Computed values

Task: estimate the PBEsol result for BaSrCoNiO5 (space group No. 47) (remark: doubtful: it includes the strain energy of another functional's geometry).
Answer: mixing enthalpy with respect to P4/mmm Sr2CoNiO5 and P4/mmm Ba2CoNiO5 7.056 meV atom⁻¹